r2SCAN predicts that a dilute Se impurity in A15 Mo3Al (remark: it replaces Al; with a chemical potential of -1.03 eV for the replaced atom) has a solution energy E_sol (elemental solute reference) of 0.81 eV.
r2SCAN predicts that a dilute Ti impurity in cubic LaIrSi (P2_13) (remark: it replaces Si; with a chemical potential of -1.7 eV for the replaced atom) has a solution energy E_sol (elemental solute reference) of 0.49 eV.